Simulation summary

formula	space group	system	method	remark	result
a shorted capacitor of polar (Pca21) HfO2 (001) between N-ended NbN(111) electrodes	-	8 cation planes thick, rock-salt NbN strained to fit the film, abrupt single-domain model, polarization counted from cubic fluorite	RPBE on r2SCAN+rVV10 geometries	not checked against measurements; an electrode reconstructed	out-of-plane E-field in the film (negative if depolarizing) 7.9 MV/cm
Al(N(CH$_{3}$)$_{2}$)F* -> AlF* + N(CH$_{3}$)$_{2}$* on D023-ZrAl$_{3}$(110), Al terminated	-	-	r2SCAN+rVV10//rev-vdW-DF2	the same calculation in rev-vdW-DF2 missed its lab check	barrier height from the adsorbed reactant to the transition state 0.95 eV
amorphous gallium zinc oxide with an atomic Ga:Zn ratio of 1:1	-	H atom (neighbours Ga at 1.67 Å (which has 3 O), Ga at 1.79 Å (3 O); nearest O at 2.68 and 2.70 Å) at an O vacancy holding one H (charge 0; as H on metal; the missing O was bonded to 2 Ga and 1 Zn; nearest metals Ga at 1.9 Å, Ga at 2.0 Å, Zn at 3.4 Å, Ga at 3.7 Å and Ga at 3.7 Å)	r2SCAN	a learned potential made the glass; this form is never the stable one in HSE06	atomic s spin population ρ$_{s}$ in the PAW sphere 0.001 electrons
OH-covered monoclinic HfO$_{2}$($\bar{1}$11) (2.3 terminal OH nm⁻², 2.3 bridging OH nm⁻²)	-	band of the bend of OH bonded to two Hf (the 2nd highest in wavenumber of 4 such; one mode per cell) at the reacting site after the step O-H* + Si(nPr)Cl3 → O-Si(nPr)Cl2* + HCl, lateral cell size 1.3 nm²	r2SCAN+rVV10	not checked against measurements; the product may have lower forms	integrated IR absorption intensity per cell, polarised along the surface normal 0.9 km/mol
tetragonal O$_{3}$SrTi	I4/mcm, tetragonal	point defect Os$_\text{Ti}$, charge +3, spin 1/2, about C1 symmetry, nucleus: O with 1 Os at 1.82 Å, 1 Ti at 2.21 Å and 2 Sr at 2.75 to 2.80 Å, 1.82 Å from the atom with the most spin	HSE06	some of the distortion may be the host's own	¹⁷O principal hyperfine coupling constant (smallest in magnitude) -2.36 MHz; principal component of A(¹⁷O) with the second-largest magnitude 4.08 MHz; largest-magnitude principal value of the ¹⁷O hyperfine tensor 4.59 MHz; core-polarization contribution to the ¹⁷O isotropic hyperfine coupling constant -4.03 MHz
AgScP$_{2}$Se$_{6}$ (monolayer, CuInP$_{2}$S$_{6}$-type)	-	relaxed from a polar start, dipole up	LDA	not checked against measurements; it has no polar well	unit-cell parameter 6.328 Å; thickness d (outermost atomic plane to outermost atomic plane) 3.49 Å; change in electrostatic potential from the vacuum below to the vacuum above 0.000 V
rhombohedral perovskite AlLaO$_{3}$	-	point defect Y$_\text{Al}$, atoms exchanged with reservoirs of the pure elements	HSE06	a hybrid suits this metal reservoir poorly; not checked against measurements	formation energy ΔE$_{f}$ with the Fermi level at the center of the bandgap 1.60 eV; q minimizing the formation energy E$_{f}$(q) at E$_{F}$ = E$_{g}$/2 above the VBM 0.00 e; formation energy at the VBM for charge state +1 1.27 eV; formation energy at the VBM for charge state 0 1.60 eV
O$_{4}$SiZr	I4$_{1}$/amd, tetragonal	point defect Cl$_\text{i}$, atoms exchanged with reservoirs of the pure elements	HSE06	a lower state may be missing; not checked against measurements	formation energy at the VBM for charge state -2 14.81 eV
Q³ α-cristobalite SiO$_{2}$(101) surface (4.9 SiOH nm⁻²)	-	band of the O-H stretch of weakly hydrogen-bonded OH bonded to Si (the lower in wavenumber of 2 such; one mode per cell) at the reacting site after the step O-SiMe3* + AlMe3 → O-AlMe2* + SiMe4 (earlier: SiMe3(NMe2) binds at O-H and loses NMe2 as HNMe2), lateral cell size 1.6 nm²	r2SCAN+rVV10	such values missed their lab check in r2SCAN+rVV10; the product may have lower forms; rough for a hydrogen-bonded group	Morse-estimated fundamental ν$_{01}$ 3525 cm⁻¹
one Hf adatom on free-standing monolayer 1H-MoS$_{2}$ with one Mo replaced by Re	-	-	rev-vdW-DF2 on r2SCAN+rVV10 geometries	not checked against measurements	penetration barrier through the sheet from the landing site 1.73 eV
cubic Y2O3	Ia-3	N on O's site next to N on O's site, charge +3, C1 symmetry	r2SCAN	-	N–N bond length at the defect 1.179 Å; net spin magnetic moment 1 Bohr magnetons
one rhenium atom on an unsupported 1H-phase MoTe$_{2}$ monolayer with one tellurium vacancy on the upper side	-	-	r2SCAN+rVV10	this method missed its lab check; the top is a crossing of two electronic states	energy at the penetration transition state, referenced to the free atom -1.39 eV; relative energy of the pass-through transition state (zero: Re atom in its bulk) 6.57 eV; energy change from an adatom on the pristine sheet to the transition state for crossing the sheet 0.09 eV
Y on W's site in amorphous W50Si20N30	-	mean over sites	RPBE on r2SCAN geometries	not checked against measurements; a learned potential made the glass; some hops end in hardly any well; some hops differ from the host atom's; only 2 sites gave a value; sites were chosen for an easy hop of the host's atom	E$_{a}$(vacancy hop) − E$_{a}$(W self-hop), from barrier difference minus vacancy binding -0.56 eV
Si_Mg-doped MgZnO$_{2}$ (Pmc21) at 6.25% site fraction, 1.3×10²¹ Si/cm³	-	atomically ordered alloy, neutral dopants on a regular lattice, r2SCAN cell of the dopant-free crystal, SOC off	r2SCAN	the same calculation in HSE06 missed its lab check	Fermi level relative to the valence band maximum 4.048 eV; shift of the absorption edge to higher energy 1.415 eV; electron optical effective mass 0.614 m_e; unscreened plasma energy ħω_p 2.44 eV
the product complex of the gas-phase protolysis Rh(EtCp)(chd) + HCl → Rh(chd)Cl + EtCpH	-	singlet; EtCpH: 1-ethylcyclopentadiene, chd: 1,3-cyclohexadiene	PBE0-D3(BJ)//ωB97X-D3(BJ)	not checked against measurements	H − H(separated reactants) at 298 K -17.8 kJ mol⁻¹
5-layer stack of InSe in AbbA BccB CaaC AbbA CaaC stacking	-	sites labeled bottom to top, uppercase for anions and lowercase for cations	LDA	not checked against measurements	mean on-site electrostatic potential of layer 2 with respect to that of layer 1 (layers labeled from the bottom) 7.7 mV; mean on-site electrostatic potential of layer 3 with respect to that of layer 2 (layers labeled from the bottom) -8.7 mV; mean on-site electrostatic potential of layer 4 with respect to that of layer 3 (layers labeled from the bottom) -16.9 mV; mean on-site electrostatic potential of layer 5 with respect to that of layer 4 (layers labeled from the bottom) -2.1 mV
amorphous mixed oxide of indium, gallium and zinc in the atomic proportions 2:1:3	-	Ga atom (bonded to 4 O; 3.21 Å from the defect) at an O vacancy holding one H (charge +1; as H on metal; the missing O was bonded to 3 In; nearest metals In at 2.1 Å, In at 2.2 Å, In at 2.6 Å, Ga at 2.7 Å and Ga at 3.2 Å)	r2SCAN	such values missed their lab check; a learned potential made the glass	C_Q (e²qQ/h) of ⁷¹Ga -22.2 MHz; EFG tensor asymmetry 0.58
reaction Cr(CO)$_{4}$(OH$_{2}$)(g) + e⁻ → Cr(CO)$_{4}$⁻(g) + H$_{2}$O(g)	-	-	r2SCAN-D4//ωB97X-D3(BJ)	not checked against measurements	0 K thermochemical threshold energy -0.92 eV
AlOs	Pm$\bar{3}$m, cubic	point defect Rh$_\text{Os}$	r2SCAN	-	net Bader charge of rhodium -1.75 e; Rh magnetic moment 0 Bohr magnetons; trace of the relaxation volume tensor -0.4 Å³; minimum Rh-Al distance 2.60 Å; minimum Rh-Os distance 3.00 Å
gas-phase abstraction MoCp2Cl2 + H → MoCp2Cl + HCl	-	-	PBE0-D3(BJ)//ωB97X-D3(BJ)	the same calculation in ωB97M-V missed its lab check on transition metals' reaction enthalpies	ΔH$_{r}$(T = 298 K) -139.7 kJ mol⁻¹
cleavage of the Al–O bond by aqueous F⁻ in the AlCl2(H2O)-OAl(OH)2(H2O) cluster model of Al2O3	-	microsolvated by 3 extra waters, 1 mol/L etchant, metal binds the entering ligand first	r2SCAN-D4/SMD//B3LYP-D4	this method missed its lab check; includes the metal's uptake of water; the metal may hold too few waters; forms with a further bridge, which can be much lower, were left out	ΔG of the reactant complex vs. separated reactants (25 °C) -33.7 kJ mol⁻¹; free energy of TS1 (Al–F formation with H transfer) relative to the isolated reactants at 25 °C -1.6 kJ mol⁻¹; G$_{rel}$ of the intermediate after coordination of a new non-water ligand to the metal and before bond cleavage (25 °C, reference: separated reactants) -68.6 kJ mol⁻¹; Gibbs free energy change ΔG on going from the separated reactants to the second TS (Al–O scission) at 25 °C -23.6 kJ mol⁻¹; relative Gibbs energy of the post-reaction complex (25 °C, separated reactants as zero) -52.0 kJ mol⁻¹
AlN	-	point defect Na$_\text{Al}$, charge 0, spin 1, about Cs symmetry, nucleus: Na with 4 N at 2.15 to 2.21 Å, part of the defect, 2.21 Å from the atom with the most spin	HSE06	-	C$_{Q}$(²³Na) -5.68 MHz; asymmetry parameter of the electric-field-gradient (EFG) tensor 0.61; Voronoi atomic spin population ρ 0.058 electrons; s contribution to the site's PAW-sphere spin magnetisation -0.002 electrons; site-projected net spin of p character (PAW sphere) 0.022 electrons
O$_{2}$(ads) on Cl-precovered Ru(0001) with an Cl areal density of 5.9 × 10^14 cm⁻²	-	simulation cell of 1.02 nm² in the surface plane	RPBE//rev-vdW-DF2	the same calculation in rev-vdW-DF2 missed its lab check on clean surfaces	E$_{ad}$ (negative = bound) -0.92 eV
gaseous Se(OEt)2	-	name: diethoxoselenium	G0W0@ωB97X-D3(BJ)//ωB97X-D3(BJ)	-	binding energy of occupied level 1, counted from the highest, with levels of like energy grouped 8.6 eV; binding energy of occupied level 2, counted from the highest, with levels of like energy grouped 10.7 eV; binding energy of occupied level 3, counted from the highest, with levels of like energy grouped 12.1 eV; binding energy of occupied level 4, counted from the highest, with levels of like energy grouped 13.3 eV; binding energy of occupied level 5, counted from the highest, with levels of like energy grouped 13.8 eV; binding energy of occupied level 6, counted from the highest, with levels of like energy grouped 14.3 eV
OH-terminated 4H-SiC(0001), one OH per outermost Si atom	-	ordered monolayer of the aminosilane C15H35NSi (O-H* + R-SiMe2(NMe2) → O-SiMe2R* + HNMe2, R = undecyl), coverage 3.05 molecules nm⁻², 1 per surface cell	r2SCAN+rVV10 on rev-vdW-DF2 geometries	not checked against measurements; on the hexagonally stacked one of this polytype's two terraces; the reference surface relaxed to a lower form	monolayer formation energy per molecule from the uncoated substrate and the vapor (negative values favorable) -0.87 eV
the aqueous cleavage of the Ge-H bond of Ge(GeH3)(SiH3)2-H (a cluster model of SiGe) by HF2⁻	-	3 further explicit waters, etchant at 1 mol/L, direct path with no adduct	LC-ωPBE-D3(BJ)/SMD//B3LYP-D4	this method missed its lab check; the change with temperature is unreliable; ωB97M-V's barriers for Ge and SiGe are far above those from measured etch rates	log10 of the Eyring rate constant per bond (s⁻¹) at 80 °C and 1 M etchant -10.1
the aqueous oxidation of the Si-Ge bond of SiH2-Ge on an edge of a ten-atom cage cut from silicon and capped with H, as on a (100) face, with Si elsewhere (a cluster model of SiGe) by peracetic acid	-	3 further explicit waters, etchant at 1 mol/L, one-step oxidation	PBE0-D3(BJ)/SMD//B3LYP-D4	this method missed its lab check	ΔG of the reactant complex vs. separated reactants (25 °C) 21.7 kJ mol⁻¹; relative Gibbs energy of the post-reaction complex (25 °C, separated reactants as zero) -362.7 kJ mol⁻¹
clean Cu(111)	-	surface Cu atom (bonded to 9 Cu, and to Al of the adsorbate; level with the adsorbate-free surface's top heavy atom) beside intact adsorbed AlH3(NEtMe2), θ = 1.14 nm⁻²	r2SCAN on r2SCAN+rVV10 geometries	at best metastable, as a reacted form is lower	ground-state partial charge on Cu from Bader analysis -0.10 e; q$_{Bader}$(Cu) with the core hole (hole charge included) 0.38 e
otherwise uncovered AlAs(110)	-	reaction CH3* → CH2* + H* (decomposition of an adsorbed fragment; the group's H moves to a surface Al atom that is two bonds from its site, and its C atom bonds to a surface As atom that is bonded to its site) at two bonded surface atoms (Al-CH3 and As-H), periodic cell with a 1.36 nm² cross section	r2SCAN+rVV10	charges from the smooth valence density	effective Bader charge at the TS geometry of the As atom taking part in the reaction -1.04 e; effective Bader charge at the TS geometry of the C atom taking part in the reaction -0.68 e; effective Bader charge at the TS geometry of the H atom taking part in the reaction -0.58 e
gas-phase reaction SiBr(NH$_{2}$)$_{3}$ + NH$_{3}$ → Si(NH$_{2}$)$_{4}$ + HBr	-	-	CCSD(T)//ωB97X-D3(BJ)	the same calculation in ωB97M-V missed its lab check on activation energies; its basis overbinds saddles with such heavy atoms, so the barrier is probably too low	singlet TS enthalpy at 298 K with respect to the isolated reactants (step 1 of 2) 51.2 kJ mol⁻¹
amorphous mixed oxide of indium, gallium and zinc in the atomic proportions 1:1:2	-	O atom (bonded to 1 Ga and 2 Zn; 3.77 Å from the defect) at an O vacancy holding one H (charge -1; as H on metal; the missing O was bonded to 1 In, 1 Ga and 2 Zn; nearest metals In at 1.7 Å, Zn at 2.1 Å, Zn at 2.2 Å, Ga at 2.6 Å and Ga at 3.5 Å)	LAK on r2SCAN geometries	such values missed their lab check; a learned potential made the glass; metals trap two of the electrons, and in HSE06 such forms are almost never as stable as charge +1	¹⁷O quadrupolar coupling constant C_Q 3.41 MHz
the gas-phase protolysis Ti(CH3)Cl3 + N2H4 → Ti(NH2NH)Cl3 + CH4	-	-	ωB97X-D3(BJ)	-	ΔS$_{rxn}$ at 298 K and 1 bar -26.4 J/(mol K); ΔZPE of reaction -0.4 kJ mol⁻¹